Crystal, System, Theory, Remark, Result
bare Si(100) in the p(2×2) buckled-dimer reconstruction, "Ta atom (bonded to 5 Cl, and to Si of the surface) of intact adsorbed TaCl5, adsorbate coverage of 0.85 per nm²", r²SCAN ΔSCF on r²SCAN+rVV10 geometries, "not checked against measurements; partly dissociated, with a bond stretched by over 18%; at best metastable, as a reacted form is lower; less sure, as electrons probably drifted into a level that the hole pulls down; less sure for a transition metal in a compound", Ta 4f7/2 BE shift from Ta with 5 bonded Cl neighbors in TaCl5 vapor -3.18 eV; final-state term of ΔBE(Ta 4f7/2) vs. gas-phase TaCl5 (reference Ta bonded to 5 Cl) -3.07 eV
"bare cubic TaN(100), distorted", "surface Ta atom (bonded to 5 N, and to F of the adsorbate; 0.7 Å below the adsorbate-free surface's top heavy atom; one of 3 alike) beside reacted MoF6 (split into F5Mo (on N and Ta) and F (on Ta)), coverage 0.65 per nm²", RPBE ΔSCF on r²SCAN+rVV10 geometries, "its lab check passed, but had no case like this; the thin slab distorts; the surface is metastable, as it has a lower form; the slab is probably too thin, so it may be 0.4 eV off; other products may be lower", Ta 4f7/2 binding energy shift relative to the substrate peak 0.05 eV
Mo(110) slab with a p(2×1) array of O adatoms in threefold-coordinated hollows (½ monolayer), "Ta atom (in Cl4Ta; bonded to 4 Cl, and to 2 O of the surface) of reacted TaCl5 (split into Cl4Ta (on Mo and O) and Cl (on Mo)), adsorbate coverage of 0.89 per nm²", r²SCAN ΔSCF on r²SCAN+rVV10 geometries, not checked against measurements; other products may be lower; less sure for a transition metal in a compound, "Ta 4f7/2 binding energy shift relative to Ta bonded to 5 Cl in gas-phase TaCl5, with the work function of the adsorbate-free surface added -3.55 eV; Ta 4f7/2 binding-energy shift excluding final-state relaxation, with the pre-adsorption surface work function added (reference: Ta bonded to 5 Cl in gas-phase TaCl5) -0.55 eV; relaxation contribution to the Ta 4f7/2 chemical shift relative to Ta bonded to 5 Cl in the free TaCl5 molecule, after addition of the adsorbate-free substrate's work function -3.00 eV"
hydroxyl-terminated α-Al2O3(0001) at a bridging OH coverage of 15.3 nm⁻², "Ta atom (in C8H24N4Ta; bonded to 4 N, and to O of the surface) of the adsorbed product of the step O-H* + Ta(NMe2)5 → O-Ta(NMe2)4* + HNMe2, adsorbate coverage of 0.73 per nm²", r²SCAN ΔSCF on r²SCAN+rVV10 geometries, not checked against measurements; the product may have lower forms; less sure for a transition metal in a compound, core-level Ta 4f7/2 binding-energy shift (relative to Ta bonded to 5 N in gaseous Ta(NMe2)5) -0.45 eV; initial-state part of the Ta 4f7/2 shift (relative to Ta bonded to 5 N in gaseous Ta(NMe2)5) 0.15 eV; final-state (screening) part of the Ta 4f7/2 shift (relative to Ta bonded to 5 N in gaseous Ta(NMe2)5) -0.60 eV
monoclinic HfO2(001) hydroxylated to 7.6 bridged OH groups/nm², "Ta atom (in Cl4Ta; bonded to 4 Cl, and to 2 O of the surface) of the adsorbed product of the step O-H* + TaCl5 → O-TaCl4* + HCl, adsorbate coverage of 0.95 per nm²", r²SCAN ΔSCF on r²SCAN+rVV10 geometries, not checked against measurements; the product may have lower forms; less sure for a transition metal in a compound, Ta 4f7/2 BE shift from Ta with 5 bonded Cl neighbors in TaCl5 vapor -2.20 eV; initial-state term of ΔEB(Ta 4f7/2) relative to Ta attached to 5 Cl in TaCl5 gas -1.06 eV; final-state term of ΔBE(Ta 4f7/2) vs. gas-phase TaCl5 (reference Ta bonded to 5 Cl) -1.14 eV
"SiO2 (amorphous, dried, strained and exposed Si, free OH: 1.4/nm²)", "Ta atom (bonded to 5 Cl, and to O of the surface) of intact adsorbed TaCl5, adsorbate coverage of 0.69 per nm²", PBEsol ΔSCF on r²SCAN+rVV10 geometries, "not checked against measurements; one small patch, and a learned potential made the glass; the surface is metastable, as it has a lower form; at best metastable, as a reacted form is lower; a bond of the surface opens; less sure for a transition metal in a compound", Ta 4f7/2 BE shift from Ta with 5 bonded Cl neighbors in TaCl5 vapor -2.35 eV
Ru(0001)-(1×1)-H with H in all fcc hollows, "Ta atom (in C10H31N5Ta, which has no bond to the surface; bonded to 5 N) of reacted Ta(NMe2)5 (turned into C10H31N5Ta (with H from the slab, with no bond to the surface)), adsorbate coverage of 0.99 per nm²", PBEsol ΔSCF on r²SCAN+rVV10 geometries, "not checked against measurements; other products may be lower; the hole is probably overscreened in this small cell; a charge-transfer final state, so the main line may lie higher; less sure for a transition metal in a compound", "core-level Ta 4f7/2 binding-energy shift (relative to Ta bonded to 5 N in gaseous Ta(NMe2)5, after adding the adsorbate-free surface's work function) 0.81 eV"
bare Ir(111) surface, "Ta atom (bonded to 5 Cl, and to 3 Ir of the surface) of intact adsorbed TaCl5, adsorbate coverage of 0.98 per nm²", PBEsol ΔSCF on r²SCAN+rVV10 geometries, not checked against measurements; less sure for a transition metal in a compound, "Ta 4f7/2 binding energy shift relative to Ta bonded to 5 Cl in gas-phase TaCl5, with the work function of the adsorbate-free surface added -3.48 eV"
bare (110) face of RuAl, "Ta atom (bonded to 5 Cl, and to Al of the surface) of intact adsorbed TaCl5, adsorbate coverage of 1.00 per nm²", RPBE ΔSCF on r²SCAN+rVV10 geometries, "not checked against measurements; at best metastable, as a reacted form is lower; less sure for a transition metal in a compound", "Ta 4f7/2 binding energy shift relative to Ta bonded to 5 Cl in gas-phase TaCl5, with the work function of the adsorbate-free surface added -4.48 eV"
β-Si3N4(0001) surface with 6.0 NH2 and 6.0 NH groups per nm², "Ta atom (in C6H20N4Ta; bonded to 4 N, and to N of the surface) of the adsorbed product of the step N-Ta(NMe2)4* + NH3 → N-Ta(NH2)(NMe2)3* + HNMe2 (earlier: Ta(NMe2)5 binds at N-H and loses NMe2 as HNMe2), adsorbate coverage of 0.67 per nm²", r²SCAN ΔSCF on r²SCAN+rVV10 geometries, not checked against measurements; the product may have lower forms; less sure for a transition metal in a compound, core-level Ta 4f7/2 binding-energy shift (relative to Ta bonded to 5 N in gaseous Ta(NMe2)5) -0.67 eV; initial-state part of the Ta 4f7/2 shift (relative to Ta bonded to 5 N in gaseous Ta(NMe2)5) 0.00 eV; final-state (screening) part of the Ta 4f7/2 shift (relative to Ta bonded to 5 N in gaseous Ta(NMe2)5) -0.67 eV